Simulation summary

## amorphous InGaZnO4 of low density (4.75 g/cm³), H atom (neighbours In at 1.83 Å (which has 5 O), In at 2.11 Å (5 O); nearest O at 2.63 and 2.73 Å) at an O vacancy holding one H (charge -1; as H on metal; the missing O was bonded to 3 In; nearest metals In at 2.0 Å, In at 2.2 Å, In at 2.3 Å, Ga at 3.2 Å and Zn at 3.6 Å)
DFT (r2SCAN) results
remark: such values missed their lab check, which had only other elements; a learned potential made the glass; it may ionize in a larger cell; metals trap two of the electrons, and in HSE06 such forms are almost never as stable as charge +1
²H QCC (C_Q): 0.046 MHz
EFG asymmetry parameter η: 0.15